DFT results

At the GGA-PBEsol level, MoPt3Al2 (space group P4/mmm) (on the lattice of MoRu3Al2) shows a near-Fermi-level density of states (DOS, window half-width ≈ 0.2 eV) of 0.742 states/eV per atom, a spin polarization around the Fermi energy of 5.51 % and a maximum site-projected spin moment of 0.122 μB. According to HISS, TaPd (space group P4/nmm) (+1.6% uniaxial strain along [100], other dimensions held) has a lowest zone-center optical phonon frequency (negative if imaginary) of 138.8 1/cm. According to HSE, Ti4ZnCoN2 (space group Amm2) (-1.2% biaxial strain in the (010) plane) has a near-Fermi-level density of states (DOS, window half-width ≈ 0.2 eV) of 0.410 states/eV per atom, an elastic strain energy of 4.834 meV per atom and an average of the two in-plane principal stresses (tension taken as positive) of -5.634 GPa. At the r²SCAN level, Mg2ZnO3 (space group Immm) (+3.6% shear strain between [010] and [100]) shows an average lattice thermal conductivity at 300 K of 17.36 W/mK and a mean κ_lat of the monoisotopic crystal at T = 300 K of 17.84 W/mK. At the HSE level, RuPtGa2 (space group Fm-3m) shows an average volume per atom of 13.9 Å³/atom. According to r2SCAN+D3(BJ)+SOC, Al4BAs3Sb2 (space group Cm) (remark: doubtful: it includes the strain energy of another functional's geometry) has a ΔHf of -0.27 eV/atom. According to PET-MAD-S 1.6 (machine-learned potential), Sr2PtSe (space group P4/mmm) has a ΔHf of -1.48 eV/atom. At the WC level, BaCa2Bi2 (space group P-3m1) shows a hole conductivity effective mass (directional harmonic mean) of 0.317 m_0. According to SevenNet-0 (machine-learned potential), Hf3TaN3 (space group R3m) has a bulk modulus K of 201 GPa. According to r2SCAN+SOC, TiTaVC2 (space group C2) has a near-Fermi-level density of states (DOS, window half-width ≈ 0.4 eV) of 0.445 states/eV per atom and a ΔH_mix relative to TiTa2C2 (Immm) and TiV2C2 (Immm) of 36.05 meV per atom. According to r²SCAN, Pd6In3Mg2Ga (space group Cmmm) has a near-Fermi-level density of states (DOS, window half-width ≈ 0.4 eV) of 0.363 states/eV per atom. At the HSE level, Sr2PbS4 (space group P21/m) shows a ΔHf of -1.29 eV/atom. According to HSE, InAl3P2Sb2 (space group Cm) has a lowest zone-center optical phonon frequency (negative if imaginary) of 49.56 1/cm. At the r²SCAN level, Be2Cd2Se3Te (space group Pm) shows an average volume per atom of 24.1 Å³/atom. At the GFN1-xTB (tight binding) level, AlB3N3As (space group R3m) shows a calculated direct gap Eg,dir of 0.634 eV. At the rev-vdW-DF2 level, LaAg2InO4 (space group P-3m1) shows a calculated direct gap Eg,dir of 1.109 eV.